{"compound": "ZrAg2Ga", "space_group": "Fm-3m", "method": "HSE06 hybrid DFT", "calculated band gap [eV]": 0.00}
{"compound": "15R-SiC", "space_group": "R3m", "system": "-0.8% uniaxial strain along [1-100]", "method": "DFT (PBEsol)", "calculated band gap [eV]": 1.73, "experimental value": "unstrained SiC (15R, R3m): band gap 3.0 eV (indirect)"}
{"compound": "ordered Mg0.5Cd0.5Te", "space_group": "P-3m1", "method": "DFT (PBEsol)", "calculated band gap [eV]": 0.00}
{"compound": "C4H5BrN2O", "space_group": "P-1", "system": "at 4 GPa", "method": "HSE06+D3(BJ)", "calculated band gap [eV]": 4.52}
{"compound": "Pd5CuP", "space_group": "P4/mmm", "method": "HSE06 hybrid DFT", "calculated band gap [eV]": 0.00}
{"compound": "SbNi8CuSn2", "space_group": "P3m1", "method": "r2SCAN meta-GGA", "calculated band gap [eV]": 0.00}
{"compound": "SrHOF", "space_group": "P63mc", "method": "HSE06 hybrid DFT", "calculated band gap [eV]": 6.46}
{"compound": "Pt3TeS3Se2", "space_group": "P3m1", "system": "-1% biaxial strain in the (0001) plane", "method": "rev-vdW-DF2", "calculated band gap [eV]": 0.00}
{"compound": "ordered SnS0.2Se0.6Te0.2", "space_group": "I4mm", "method": "HSE06 hybrid DFT", "calculated band gap [eV]": 0.20}
{"compound": "MgCu2SiS4", "space_group": "I-42m", "method": "HSE06 hybrid DFT", "calculated band gap [eV]": 3.00, "experimental value": "MgCu2SiS4 (orthorhombic, Pmn21): band gap 3.2 eV"}
{"compound": "Pb3GeSe4", "space_group": "I4/mmm", "method": "LAK", "calculated band gap [eV]": 0.84}
{"compound": "PdGeS3", "space_group": "C2/m", "method": "rev-vdW-DF2", "calculated band gap [eV]": 1.04}
{"compound": "TaNi2Si2", "space_group": "I4/mmm", "method": "SCAN", "calculated band gap [eV]": 0.00}
{"compound": "WTiTa2O8", "space_group": "Cm", "system": "on the lattice of WTiV2O8", "method": "DFT (PBEsol)", "calculated band gap [eV]": 0.00}
{"compound": "MgAg2F12", "space_group": "P-4m2", "method": "r2SCAN meta-GGA", "calculated band gap [eV]": 0.96}
{"compound": "C4H16Cl6N2Pt", "space_group": "Immm", "system": "-2.4% uniaxial strain along [100]", "method": "B3LYP", "calculated band gap [eV]": 3.87}
{"compound": "MnNi5", "space_group": "P-62m", "method": "DFT (PBEsol)", "calculated band gap [eV]": 0.00}
{"compound": "C4N5O3", "space_group": "P-1", "system": "at 4.5 GPa", "method": "vdW-DF3-opt2", "calculated band gap [eV]": 0.00}
{"compound": "Hf2RuPdAs2", "space_group": "I-42d", "method": "HSE06 hybrid DFT", "remark": "doubtful: two programs disagree under PBEsol", "calculated band gap [eV]": 0.94}
{"compound": "Hf2TiSiC4", "space_group": "P3m1", "system": "P3m1 order with 40% unlike pairs", "method": "GW (G0W0@HSE06)", "calculated band gap [eV]": 1.61}
{"compound": "Ba4PI5", "space_group": "Immm", "method": "HSE06 hybrid DFT", "calculated band gap [eV]": 2.28}
{"compound": "AgCu4CoSn2", "space_group": "Pmm2", "system": "-2% biaxial strain in the (010) plane", "method": "PBEsol+DMFT", "calculated band gap [eV]": 0.00}
{"compound": "V2MnIr9", "space_group": "P4/mmm", "method": "HSEsol", "remark": "not the ground state", "calculated band gap [eV]": 0.00}
{"compound": "monoclinic Y2O3", "space_group": "C2/m", "system": "+3% biaxial strain in the (010) plane", "method": "evGW0@PBEsol", "calculated band gap [eV]": 5.78, "experimental value": "unstrained Y2O3 (cubic, Ia-3): band gap 5.6 eV"}
{"compound": "C4H14F2CoN2O6", "space_group": "P21/c", "method": "HSE06 hybrid DFT", "calculated band gap [eV]": 5.19}
{"compound": "Cu4TeSe5", "space_group": "I4/m", "method": "HSE06 hybrid DFT", "calculated band gap [eV]": 0.00}
{"compound": "MoAs2", "space_group": "C2/m", "system": "+2.4% biaxial strain in the (001) plane", "method": "DFT (PBEsol)", "calculated band gap [eV]": 0.00, "experimental value": "unstrained MoAs2 (C2/m): band gap 0 eV (a metal, no gap)"}
{"compound": "ZrAg3", "space_group": "Pm-3m", "method": "HSE06 hybrid DFT", "calculated band gap [eV]": 0.00}
{"compound": "Ba2CaSeO6", "space_group": "Fm-3m", "method": "DFT (PBEsol)", "calculated band gap [eV]": 2.36}
{"compound": "ordered Zr1.5Ti0.5CPb", "space_group": "P3m1", "method": "HSE06 hybrid DFT", "calculated band gap [eV]": 0.00}
{"compound": "TaSe2", "space_group": "R-3m", "system": "+1.6% uniaxial strain along [1-100]", "method": "DFT-LDA", "calculated band gap [eV]": 0.00, "experimental value": "unstrained TaSe2 (2H, P63/mmc): band gap 0 eV (a metal, no gap)"}
{"compound": "SiCl3", "space_group": "R-3", "system": "+2.25% shear strain between [1-100] and [11-20]", "method": "DD-r2SCANH", "remark": "doubtful: the k-points may have missed a band edge, or a crossing of bands", "calculated band gap [eV]": 8.52}